First-principles data

reaction Co(iPr-amd)2(g) + 2 SiH4(g) → CoSi2(s) + 6 C2H4(g) + 4 HCN(g) + 7 H2(g), iPr-amd: N,N'-diisopropylacetamidinate
functional: ωB97M(2) with measured sublimation enthalpies and rev-vdW-DF2's formation energy of the solid
remark: the same calculation in ωB97M-V missed its lab check
enthalpy of reaction at 298 K: 8.76 eV

the reaction Ru(EtCp)(dmpd)* → Ru(EtCp)* + dmpd* on Ru(10-15) precovered with 5.9 O per nm², 1.69 nm² cell, dmpd: 2,4-dimethylpentadienyl
functional: harmonic transition-state theory on r2SCAN+rVV10//rev-vdW-DF2
remark: the same calculation in rev-vdW-DF2 missed its lab check on clean surfaces' barriers; the barrier may be far too high, as the path may not begin at the reactant's lowest pose; the layer rearranges into a higher form than its reference, and a lower one may exist; the search may have missed a lower arrangement of the layer; may be too fast, as any rise to the separated fragments isn't counted
decadic logarithm of the reactive sticking coefficient at 300 °C in the absence of blocking by the layer: 0.0

monoclinic zirconia, defect pair of the F interstitial and a Ge dopant on a Zr site (Fᵢ–Ge(Zr)), charge 0, spin 1/2, about C1 symmetry, nucleus: O with 1 O at 2.07 Å and 3 Zr at 2.10 to 2.16 Å, 2.07 Å from the atom with the most spin
functional: DFT-HSE06
remark: a lower, rearranged state exists
atomic p spin population ρp (PAW sphere): 0.314 electrons

rutile (titanium dioxide), Tc dopant on a Ti site (Tc(Ti)), charge -2, spin 3/2, about Cs symmetry, nucleus: Ti with 6 O at 2.00 to 2.03 Å, 3.58 Å from the atom with the most spin
functional: DFT-HSE06
remark: not checked against measurements; this charge is never the stable one
e²qQ/h of ⁴⁷Ti: 35.5 MHz
quadrupolar asymmetry parameter ηQ: 0.11